Computed values

- Pb4Sn2SeTe5 [P3m1]: DFT-PBEsol (remark: doubtful: the gap is so narrow that the bands may be inverted) hole effective mass (harmonic mean over directions) 0.073 mₑ
- AlGa3P2Sb2 [Pm, no. 6]: DFT (LDA) (remark: doubtful: the gap is so narrow that the bands may be inverted) hole effective mass (harmonic mean over directions) 0.129 mₑ